Compound & Space group & System & Functional & Remark & Effective mass of electrons [m₀] \\
\hline
In$_2$Ge$_2$O$_5$ & No. 164 & - & rev-vdW-DF2 & - & 0.18 \\
KLaZrSnO$_6$ & No. 113 & - & GGA-PBEsol & - & 0.44 \\
rubidium potassium titanium chloride RbKTiCl$_6$ & No. 82 & - & LDA & doubtful & 2.19 \\
Ga5Al3Te3Se5 & P3m1 & - & HSE06+D3 & doubtful & 0.53 \\
Li$_3$Y$_3$Pd$_2$PtSi$_3$ & No. 44 & - & AM05 & - & 0.68 \\
SnS$_2$O$_6$ & No. 164 & - & r²SCAN+D3(BJ) & - & 1.56 \\
AgAlTe2 & I-42d & +3% biaxial strain in the (100) plane & mBJ & - & 0.18 \\
SrPdP$_2$O$_6$ & No. 146 & - & r²SCAN & - & 0.68 \\